First-principles data

1. Pt3AgRu4 [P2/m], on the lattice of Pt3AgCu4: PBEsol avg. NN distance r_NN 2.615 Å, mean distance between the ruthenium site and the 12 closest atoms 2.660 Å
2. orthorhombic Re1 S8 W1 Zr2 [#25], +4.5% shear, axes [100] and [001]: r²SCAN+rVV10 avg. NN distance r_NN 2.429 Å, shortest Re–neighbor distance in the first coordination shell 2.398 Å, distance from rhenium to the furthest atom in its first coordination sphere 2.419 Å
3. cubic Ag1 Cl6 Cs2 Rh1 [#225], with the lattice vectors of Rb2AgRhCl6: HSE06 avg. NN distance r_NN 2.633 Å, mean distance between the cesium site and the 12 closest atoms 3.582 Å
4. monoclinic O9 Pb3 Sn1 Ti2 [#8], [001] axis strained by -4.5%, remaining dimensions unchanged: r2SCAN avg. NN distance r_NN 2.031 Å, shortest Sn–neighbor distance in the first coordination shell 1.993 Å, distance from tin to the furthest atom in its first coordination sphere 2.120 Å
5. monoclinic Pt3 S3 Se5 Sn1 [#6], under biaxial strain of +2% in the (001) plane, other dimensions fixed: r²SCAN+D3(BJ) avg. NN distance r_NN 2.478 Å, shortest Pt–neighbor distance in the first coordination shell 2.416 Å, distance from platinum to the furthest atom in its first coordination sphere 2.544 Å
6. SrHSeBr [Cmc21], on the lattice of BaHSeBr: r2SCAN avg. NN distance r_NN 2.289 Å, mean distance between the strontium site and the 13 closest atoms 3.629 Å
7. Ag2Sn5 [C2/m], on the lattice of Ag2In5: PBEsol avg. NN distance r_NN 2.997 Å, mean distance between the tin site and the 12 closest atoms 3.206 Å
8. monoclinic Fe3 Ir8 [#12], +2.25% shear, axes [001] and [010]: PBEsol avg. NN distance r_NN 2.619 Å, shortest Fe–neighbor distance in the first coordination shell 2.602 Å, distance from iron to the furthest atom in its first coordination sphere 2.697 Å
9. monoclinic C8H8Br4 [#14], under biaxial strain of +2.25% in the (001) plane, other dimensions fixed: HSE06+D3 avg. NN distance r_NN 1.298 Å, shortest H–neighbor distance in the first coordination shell 1.088 Å, distance from hydrogen to the furthest atom in its first coordination sphere 1.097 Å
10. hexagonal Mg1 Si4 Sr1 [#191]: r2SCAN (remark: doubtful: two programs disagree under PBEsol) avg. NN distance r_NN 2.659 Å, mean first-shell distance at the Si site 2.644 Å
11. V5Co [Cmmm], +1.5% biaxial strain in the (001) plane, other dimensions held: r2SCAN avg. NN distance r_NN 2.546 Å, shortest Co–neighbor distance in the first coordination shell 2.533 Å, distance from cobalt to the furthest atom in its first coordination sphere 2.560 Å
12. trigonal Al5 Ga3 N7 P1 [#156], +2.25% shear, axes [1-100] and [0001]: r2SCAN avg. NN distance r_NN 1.935 Å, shortest Ga–neighbor distance in the first coordination shell 1.949 Å, distance from gallium to the furthest atom in its first coordination sphere 2.198 Å
13. MgSiO3 [Pbca], +3% shear strain between [010] and [001]: PBEsol avg. NN distance r_NN 1.698 Å, shortest Si–neighbor distance in the first coordination shell 1.594 Å, distance from silicon to the furthest atom in its first coordination sphere 1.691 Å
14. tetragonal Ta5 V4 [#139], with the lattice vectors of V4W5: r2SCAN avg. NN distance r_NN 2.615 Å, mean first-shell distance at the Ta site 2.849 Å
15. monoclinic Os1 Ru3 Se4 Te4 [#12], [100] axis strained by +1.5%, remaining dimensions unchanged: r2SCAN avg. NN distance r_NN 2.548 Å, shortest Os–neighbor distance in the first coordination shell 2.508 Å, distance from osmium to the furthest atom in its first coordination sphere 2.619 Å
16. TiNb5Ga2C2 [Amm2], on the lattice of Zr5TiGa2C2: r2SCAN avg. NN distance r_NN 2.358 Å, mean distance between the niobium site and the 2 closest atoms 2.239 Å
17. tetragonal Pd2 Pt1 V3 [#123], [110] axis strained by +2.4%, remaining dimensions unchanged: r2SCAN avg. NN distance r_NN 2.705 Å, shortest V–neighbor distance in the first coordination shell 2.705 Å, distance from vanadium to the furthest atom in its first coordination sphere 2.751 Å
18. FeNi [Pm-3m], on the lattice of FePd: PBEsol avg. NN distance r_NN 2.604 Å, mean distance between the nickel site and the 8 closest atoms 2.604 Å
19. monoclinic K1 Pb2 Rb3 Zn2 [#6], with the lattice vectors of Rb3KCd2Pb2: PBEsol avg. NN distance r_NN 3.243 Å, mean distance between the zinc site and the 2 closest atoms 2.681 Å
20. KPH [P1], +3% uniaxial strain along [100], other dimensions held: PBEsol avg. NN distance r_NN 1.865 Å, shortest K–neighbor distance in the first coordination shell 2.668 Å, distance from potassium to the furthest atom in its first coordination sphere 2.726 Å
21. trigonal Se1 Sn3 Te2 [#164], with the lattice vectors of Ge3SeTe2: r2SCAN avg. NN distance r_NN 2.903 Å, mean distance between the tin site and the 6 closest atoms 2.927 Å
22. triclinic Cd1 Hg1 Mg4 S6 [#1], with the lattice vectors of Mg4CdHgSe6: HSE06 avg. NN distance r_NN 2.584 Å, mean distance between the sulfur site and the 4 closest atoms 2.605 Å
23. cubic Fe6 Ni1 Pt1 [#225], under biaxial strain of +2.25% in the (110) plane, other dimensions fixed: PBEsol avg. NN distance r_NN 2.579 Å, shortest Ni–neighbor distance in the first coordination shell 2.579 Å, distance from nickel to the furthest atom in its first coordination sphere 2.617 Å
24. ScAuHg [P4/mmm], on the lattice of ScAuAg: r2SCAN avg. NN distance r_NN 2.880 Å, mean distance between the mercury site and the 10 closest atoms 2.925 Å
25. trigonal Al1 Ge1 S3 [#162], with the lattice vectors of InGeS3: r²SCAN+D3(BJ) avg. NN distance r_NN 2.324 Å, mean distance between the aluminum site and the 6 closest atoms 2.515 Å
26. monoclinic O9 Pb1 Ti4 [#5], with the lattice vectors of PbGe4O9: r2SCAN avg. NN distance r_NN 1.857 Å, mean first-shell distance at the Ti site 1.855 Å
27. monoclinic Ga1 Li1 Rh1 Zn1 [#6], [001] axis strained by +2.25%, remaining dimensions unchanged: r2SCAN avg. NN distance r_NN 2.479 Å, shortest Rh–neighbor distance in the first coordination shell 2.512 Å
28. tetragonal Co4 Ga1 Ru3 [#123], with the lattice vectors of Fe3Co4Ga: PBEsol avg. NN distance r_NN 2.418 Å, mean distance between the ruthenium site and the 8 closest atoms 2.446 Å
29. tetragonal Ce1 In1 Li2 [#123], +3% shear, axes [001] and [100]: r2SCAN (remark: doubtful: the cell may not be fully relaxed) avg. NN distance r_NN 2.891 Å, shortest In–neighbor distance in the first coordination shell 2.845 Å
30. hexagonal Cr1 P1 Ti1 [#189], under biaxial strain of +2.4% in the (0001) plane, other dimensions fixed: r2SCAN avg. NN distance r_NN 2.433 Å, shortest Cr–neighbor distance in the first coordination shell 2.314 Å, distance from chromium to the furthest atom in its first coordination sphere 2.873 Å
31. TaCoNiGa [F-43m], on the lattice of TaCoNiAl: r2SCAN avg. NN distance r_NN 2.560 Å, mean distance between the gallium site and the 8 closest atoms 2.560 Å
32. tetragonal BaSrTi2O6 (BST50) [#99], under biaxial strain of +1.6% in the (001) plane, other dimensions fixed: PBEsol avg. NN distance r_NN 2.097 Å, shortest Ti–neighbor distance in the first coordination shell 1.841 Å, distance from titanium to the furthest atom in its first coordination sphere 2.153 Å